First-principles data

formula	symmetry	system	theory	remark	result
Mg2NiS2O2	Cmmm	-	DFT-PBEsol	-	density of states within about 0.4 eV of the Fermi level 0.279 states/eV per atom; spin polarisation near the Fermi level 29.10 %; largest spin moment on one atom 0.275 μB
Mo7RuN8	P3m1	F substituting for N (site 4 of 4), 1 in 16	DFT (LDA)	-	density of states within about 0.4 eV of the Fermi level 0.419 states/eV per atom
ordered MgGa0.5Al1.5O4	R3m	substitutional phosphorus on the oxygen site (next to 3 Al and 1 Mg), site fraction 1/32	DFT-HSE06	doubtful: it includes the strain energy of another functional's geometry	substitution energy 9.24 eV
Cr1 Hf1 N1(1 0 0) surface	P4/nmm	d_slab = 6.2 Å	DFT-PBEsol	doubtful	density of states within about 0.2 eV of the Fermi level 0.580 states/eV per atom
HfZrNb2N4	C2/m	F substituting for N (next to 2 Hf, 3 Nb and 1 Zr), 6.25% F	DFT-r2SCAN	-	density of states within about 0.4 eV of the Fermi level 0.267 states/eV per atom
Ba1 Sb2 Zn2	I4/mmm	substitutional silicon on the antimony site, site fraction 1/10	DFT-HSE06	doubtful: it includes the strain energy of another functional's geometry	substitution energy 1.39 eV
WCr3Al2C2	P3m1	(11-20) surface, 7.2 Å film	DFT-PBEsol	doubtful	net magnetic moment 0.32 μB/atom
chalcopyrite magnesium silicon phosphide	-	substitutional scandium on the magnesium site, site fraction 1/16	DFT-r2SCAN	-	substitution energy 0.23 eV
Ca1 Co4 In6	I-42m	-	DFT-r2SCAN	-	volume 19.9 Å³/atom
Fe3 Ni1 Pt2(1 0 0) surface	C2/m	d_slab = 12.8 Å	TASK	-	calculated band gap 0.00 eV
Ca6Pd2Ge	P31m	neutral Pd vacancy, 27-atom cell	DFT-HSE06	-	density of states within about 0.4 eV of the Fermi level 0.467 states/eV per atom
Dy1 Ni1 Si2	Cmcm	-	mBEEF	not the ground state	net magnetic moment 1.18 μB/atom